Computed values

| formula | space group | system | functional | remark | highest zone-center phonon [cm⁻¹] |
|---|---|---|---|---|---|
| Ga2AlAs3 | P3m1 | (0001) in-plane biaxial strain of +1.2% | PET-OMat-S (machine-learned potential) | without LO-TO splitting | 357 |
| VCrIr3Mn3 | P-6m2 | - | HSE06 | doubtful: a missing or small moment may come from starting with too little spin, or none; without LO-TO splitting | 269 |
| V6AlZn | Amm2 | - | PBEsol | without LO-TO splitting | 414 |
| VZn2Ga | P4/mmm | - | PBEsol | without LO-TO splitting | 278 |
| In2Ga2TiN5 | R3m | - | PET-OMat-S (machine-learned potential) | without LO-TO splitting | 696 |
| K6OTe2 | Fm-3m | - | r²SCAN | without LO-TO splitting | 340 |
| Ga3Al2P2Sb3 | R3m | - | r²SCAN | without LO-TO splitting | 385 |
| Be2Cd3Se5 | R3m | lattice fixed to that of Be2Zn3Se5 | PBEsol | without LO-TO splitting | 625 |
| NaMg4Sb3 | R-3m | - | PBEsol | without LO-TO splitting | 300 |
| 2H-ScCuO2 | P63/mmc | -1% uniaxial strain along [0001] | PBEsol | without LO-TO splitting | 755 |
| gallium vanadate | F-43m | - | LDA+U | without LO-TO splitting | 1050 |
| ZrGa2-type TiAl2 | - | - | rev-vdW-DF2 | without LO-TO splitting | 347 |
| In2SnTeO8 | Cmmm | - | MACE-MPA-0+D3(BJ) (machine-learned potential) | without LO-TO splitting | 718 |
| YScCu | I4mm | - | HSE06 | without LO-TO splitting | 203 |
| FePb2 | P42/mnm | - | MACE-MPA-0 (machine-learned potential) | not the ground state; without LO-TO splitting | 207 |
| NaLi3Se2 | P-4m2 | - | MACE-MPA-0 (machine-learned potential) | without LO-TO splitting | 359 |